A two-dimensional structure of S4 Se2 Zr3 was studied in GFN1-xTB (tight binding) (remark: doubtful: the cell and its end members may not have kept one structure), where its mixing energy relative to isostructural ZrSe2 and ZrS2 sheets equals -18.38 meV/atom.